First-principles data

RbCu4Se3 in P4/mmm by r2SCAN → E_f -0.46 eV/atom
PtBrCl in P21 by r2SCAN+rVV10 → atomic volume 23.8 Å3/atom